First-principles data

Crystal & Case & Theory & Remark & E$_{form}$ (ref. H$_{2}$(g)) [eV] & Coverage-induced change in adsorption energy from the clean surface (positive if weaker) [eV] \\
\hline
H atom adsorbed on Mo(110) at an O precoverage of 8.0 nm⁻² & cell cross-section 1.12 nm^2 & RPBE//rev-vdW-DF2 & the same calculation in rev-vdW-DF2 missed its lab check on clean surfaces & -0.29 & 0.29 \\